First-principles data

| crystal | space group | system | method | remark | result |
|---|---|---|---|---|---|
| bare Ni(111) substrate | - | ordered monolayer of the alcohol C4H10O (R-OH → RO* + ½ H2, R = butyl), molecules packed at 3.85 per nm², 1 to a cell | BEEF-vdW on rev-vdW-DF2 geometries | not checked against measurements | reaction energy per molecule (from the uncoated surface and the gas, negative if favourable) -0.36 eV; work function of the uncoated surface 5.28 eV |
| near-interface V_Ga at SiO2/GaN(1-100) | - | 0.6 Å into the GaN from interface 2, at a site bonded to 3 N + 1 O, Fermi level at the VBM of GaN, against α-Ga | HSE06 | one site in one model; a nearby site is lower; a lower state of another sort isn't counted; not converged with the cell's size; a hybrid's energy for a metal is a doubtful reference; not checked against measurements | formation energy (charge -2) 11.84 eV |
| wurtzite GaN alloyed with In at 8.33% of the cation sites | - | (0001)-oriented film at -1% epitaxial strain, biaxial, one Ga44In4N48 special quasirandom structure, uniform switching through the hexagonal layered (h-BN-type) phase | PBEsol | the same calculation in r2SCAN+rVV10 missed its lab check; real films switch at far lower fields | intrinsic coercive field from the path's steepest slope (forward) 46.7 MV/cm; intrinsic coercive field from the path's steepest slope (backward) 46.6 MV/cm |
| acac adsorbed on Al-terminated Ni2Al3(10-11) | - | acac: acetylacetonate | r²SCAN+rVV10//rev-vdW-DF2 | the same calculation in rev-vdW-DF2 missed its lab check | formation energy (against CH4(g), H2O(g) and H2(g)) 2.57 eV |
| In monomer at a close-packed step on W(110) | - | - | transition-state theory on PBEsol with r²SCAN+rVV10's prefactor | the same calculation in r2SCAN+rVV10 missed its lab check on barriers | rate per path of descending the step by a hop (25 °C) 5700 s⁻¹; rate per path of descending the step by a hop (100 °C) 310000 s⁻¹; rate per path of descending the step by a hop (250 °C) 2.9e+07 s⁻¹; rate per path of descending the step by a hop (400 °C) 3.6e+08 s⁻¹ |
| non-polar orthorhombic (Pbcn) HfO2 with Se on 3.12% of the anion sites | - | Hf32O62Se2 supercell, zero stress | r²SCAN+rVV10 | not checked against measurements | energy relative to the polar Pca21 phase 15.7 meV per formula unit |
| hydroxylated m-HfO2(-111) with 2.3 terminal and 2.3 bridging OH groups per nm² | - | band of the O-H stretch of OH bonded to Hf (one mode per cell) at the reacting site before the step O-H* + MoF6 → O-MoF5* + HF, cell area 1.3 nm² | rev-vdW-DF2 | such values missed their lab check in r2SCAN+rVV10; other bonds also changed, which the equation doesn't show | harmonic wavenumber 3683 cm-1 |
| 2H-MoS2 | - | Cl–C complex (ClS–CS), 2H polytype, at the measured lattice, charge 0, C3v symmetry, local vibrational mode: the highest of 2, 2-fold degenerate | r²SCAN | - | harmonic wavenumber 611 cm-1; harmonic wavenumber (from the fewer displacements used to compare functionals) 614 cm-1; harmonic wavenumber (¹³C in place of ¹²C at the defect's C) 588 cm-1 |
| (100) germanium substrate, originally bare with buckled dimers in a p(2×2) pattern, that has taken up 1.6 × 10¹⁴ O atoms cm⁻² | - | recoil ejection of O from the surface, primary knock-on atom O, 0.10 Å deeper than the outermost atom, 2 O–Ge bonds to the slab, directed along the normal toward vacuum, 1.28 nm² cell, 0 K | r²SCAN | - | mean length of its O-Ge bonds to the surface (before the kick) 1.82 Å; Bader charge of the kicked O (before the kick) -1.15 e |
| zinc-blende AlP | F-43m | interstitial H (H_i), charge state -1, free-carrier scattering neglected, defect concentration 1 × 10²⁰ cm⁻³, T = 300 K, RTA | r²SCAN + T-matrix and Boltzmann transport | this method missed its lab check on dopants that give free carriers; the defect's scattering is probably a little low | phonon frequency (below which 50% of the heat is carried) 3.5 THz; phonon mean free path (below which 50% of the heat is carried) 94 nm |
| cubic GaSb | - | S substitutional on Sb (SSb), charge +1, Td symmetry, local vibrational mode: the only one, mostly of atoms other than the defect's S, in a phonon gap | RPBE at r²SCAN's lattice | its lab check passed, but had no case like this | harmonic wavenumber (64-site cell, one k-point) 171 cm-1 |
| bare ZnS(110) (zinc-blende phase) | - | etch step CHF3(g) → CHF2 (on 1 S) + F (on 1 Zn) (CHF3 breaking its C-F bond), 1.22 nm² surface cell | r²SCAN+rVV10 | not checked against measurements | activation barrier (from the adsorbed state) 1.60 eV; transition-state energy (relative to the separated reactants) 1.25 eV; reverse barrier 0.90 eV; overall barrier (largest rise from any state to a later one) 1.60 eV |
| layered hexagonal (held flat) AlN with Ca on 16.7% of the cation sites and Ti on 16.7% of the cation sites | - | clamped to the wurtzite phase's (0001) plane at 0% biaxial strain, one quasi-random Al32Ca8Ti8N48 cell | LDA | not checked against measurements | lattice constant a 3.229 Å; lattice constant c 4.459 Å |
| diamond cubic Si | Fd-3m | S on Si's site next to a vacancy of Si, in its lowest form at each charge | HSE06 | a charge isn't stable at this strain | change in formation energy at -2% biaxial strain in the (001) plane in the most favourable orientation (charge -1, Fermi level at the valence band top) -589 meV; change in formation energy at +2% biaxial strain in the (001) plane in the most favourable orientation (charge -1, Fermi level at the valence band top) -32 meV; change in formation energy at -1% strain under uniaxial stress along [110] in the most favourable orientation (charge -1, Fermi level at the valence band top) -256 meV |
| Al | Fm-3m | vacancy–F complex (Va_Al–F_i) | RPBE + defect scattering theory | - | residual resistivity in the dilute limit 3.36 μΩ cm per at.% |
| ZrHfO4 | Pc | Y–Ta complex (YZr–TaHf), polar orthorhombic phase, Hf and Zr in alternate (001) planes, charge +1, spin 1/2, about C1 symmetry, nucleus: O with 2 Hf at 2.05 to 2.28 Å and 1 Zr at 2.17 Å, 2.39 Å from the atom with the most spin | HSE06 | a lower, rearranged state exists | net p spin on the atom (in its PAW sphere) 0.223 electrons |